Computed values

compound & symmetry & functional & remark & energy of mixing ΔE$_{mix}$ (reference states: BN and AlN, both in space group P-6m2) [meV per atom] \\
\hline
Al2BN3 & Amm2 & vdW-DF-C09 & doubtful: it includes the strain energy of another functional's geometry & 120.8 \\
Al1 B1 N2 & P-6m2 & LDA & doubtful: the cell and its end members may not have kept one structure & 722.8 \\
Al1 B5 N6 & P-62m & vdW-DF-C09 & doubtful: it includes the strain energy of another functional's geometry & 163.9 \\
Al5 B1 N6 & P-62m & rVV10 & doubtful: the cell and its end members may not have kept one structure & 123.1 \\
Al1 B2 N3 & Amm2 & rev-vdW-DF2 & doubtful: the cell and its end members may not have kept one structure & 132.4 \\